First-principles data

r2SCAN predicts that BeSnN2 in Pna21 (remark: signs depend on the cell's orientation) has a Pockels tensor component r33 of -1.99 pm/V, a Pockels tensor component r13 of 1.22 pm/V, a Pockels tensor component r51 of 0.73 pm/V, a Pockels tensor component r23 of 0.45 pm/V and a Pockels tensor component r42 of 0.30 pm/V.
r2SCAN+U predicts that spiroffite-type Co₂Te₃O₈ has a calculated VBM–CBM gap of 3.23 eV.
r2SCAN gives hexagonal ScPtIn in No. 189 a plasma frequency of 3.8 eV, an rms Fermi velocity √⟨v_F²⟩ of 0.35 ×10⁶ m/s, an ω_log of 12 meV, an Allen–Dynes root-mean-square phonon frequency ω_2 of 16 meV, an EPC constant λ × second moment of the phonon energy ⟨ω²⟩ of 170 meV² and an energy below which phonons contribute 50% of the EPC constant λ of 13 meV.
r2SCAN+rVV10 predicts that orthorhombic FeZr₆Cl₁₄ in No. 64 has an average phonon frequency of the Fe atoms of 327 cm⁻¹, an average phonon frequency of the Zr atoms of 185 cm⁻¹ and an average phonon frequency of the Cl atoms of 182 cm⁻¹.
r2SCAN + SOC gives mobile holes (h⁺) in monoclinic Cu₂CdSnSe₂S₂ in No. 5 (remark: The undoped crystal's own electrons and holes change the coefficient by 10 μV/K or more up to 10¹⁹ per cm³ at 300 K, up to 10²⁰ at 600 K and up to 10²⁰ at 900 K, and the second set's often at heavier doping and lower temperature too. Those values, of which some even have their sign reversed, hang on the gap, and on giving electrons and holes the same relaxation time. r2SCAN usually makes a gap too narrow. HSE06 gives these bands a gap of 0.83 eV) a thermoelectric power at 300 K and a carrier density of 1e+18 cm⁻³ of 69 μV/K, a thermoelectric power at 300 K and a carrier density of 1e+19 cm⁻³ of 375 μV/K, a thermoelectric power at 300 K and a carrier density of 1e+20 cm⁻³ of 207 μV/K and a thermoelectric power at 300 K and a carrier density of 1e+21 cm⁻³ of 68 μV/K.
r2SCAN and r2SCAN+rVV10 gives rhombohedral PbSnTe₂ in No. 160 an ε(0) of 39.3.
r2SCAN gives rhombohedral Sr₃Rh₂O₆ in No. 167 (temp. 300 K) a cubic anharmonic force as a percentage of the harmonic force at classical thermal displacements of 16, a 4ph percentage of the scattering rate of heat-carrying modes of 4 and a wave-like tunneling share of κ_L in percent of 10.
r2SCAN + SOC predicts that electrons in MgHgTe2 in Pmn21 has a thermoelectric power at 900 K and a carrier density of 1e+18 cm⁻³ of -367 μV/K, a thermoelectric power at 900 K and a carrier density of 1e+19 cm⁻³ of -192 μV/K and a thermoelectric power at 900 K and a carrier density of 1e+20 cm⁻³ of -84 μV/K.
HSE06 + SOC predicts that mobile holes (h⁺) in orthorhombic dirubidium trisulfide in No. 36 has a thermoelectric power at 300 K and a carrier density of 1e+18 cm⁻³ of 697 μV/K, a thermoelectric power at 300 K and a carrier density of 1e+19 cm⁻³ of 499 μV/K, a thermoelectric power at 300 K and a carrier density of 1e+20 cm⁻³ of 302 μV/K and a thermoelectric power at 300 K and a carrier density of 1e+21 cm⁻³ of 110 μV/K.
r2SCAN gives rhombohedral SrGeF in No. 166 (temp. 300 K) a lattice thermal conductivity (k_L) of 6.7 W/m-K, a lattice thermal conductivity κ_pure of isotopically pure material of 6.8 W/m-K, a lattice thermal conductivity of a polycrystal with 100 nm grains of 4.6 W/m-K, a lattice thermal diffusivity (D_lat) of 3.6 mm²/s, a C_V/V of 1.86 MJ/(m³ K) and a heat-capacity-weighted phonon–phonon linewidth in per cent of frequency of 2.0.
r2SCAN predicts that orthorhombic germanium(II) oxide in No. 29 has a m_h* (Fröhlich model) of 1.1 m_e and a Frohlich mass (electron) of 0.95 m_e.
r2SCAN predicts that triclinic Pb₂B₂O₅ in No. 1 has a phonon frequency ω of the mode with the highest Raman intensity of 108 cm⁻¹, an area fraction of the most intense Raman line in per cent of 9, a Raman scattering efficiency S of the strongest mode of 94 ×10⁻⁹ per cm per sr, a Raman efficiency (total) of 1100 ×10⁻⁹ per cm per sr and a mean optical dielectric constant of 4.17.